Simulation summary

1. Sc2ZnAl3 (space group P63/mmc): PET-OMAD-S (machine-learned potential) elastic tensor component C44 51.18 GPa, Poisson's ratio (Hill) 0.226, polycrystalline longitudinal elastic wave velocity vl 6.441 km s⁻¹, aggregate shear-wave velocity VS 3.833 km s⁻¹, Debye temperature from elastic constants 487.9 K
2. LaAg4Zn2 (space group I4/mmm): PET-OMat-S (machine-learned potential) elastic tensor component C44 16.66 GPa, Poisson's ratio (Hill) 0.376, polycrystalline longitudinal elastic wave velocity vl 3.563 km s⁻¹, aggregate shear-wave velocity VS 1.586 km s⁻¹, Debye temperature from elastic constants 197.7 K